[r2SCAN (our DFT code, on a learned potential's structure)] Σ3 (110) twist grain boundary in Cu with a vacancy at the tight site: specific resistance AR = 0.14 fΩ m²
[LDA (SIESTA, unrelaxed, basis: single-ζ polarised, mesh ang: 24, reach ang: 9, transmission mesh ang: 90)] Σ3 coincidence site lattice (CSL) boundary on the (111) plane of Mo: specific resistance AR = 0.728 fΩ m²
[LDA (CP2K, on a learned potential's structure, grid ry: 600, mesh ang: 28, transmission mesh ang: 130)] Ru (112̄3) GB with V_Ru (loose site) + V_Ru (tight site): specific resistance AR = 0.749 fΩ m²
[LDA (CP2K, on a learned potential's structure, mesh ang: 28, transmission mesh ang: 130)] (112̄1) grain boundary in ruthenium with carbon occupying interstitial position 1: specific resistance AR = 0.652 fΩ m²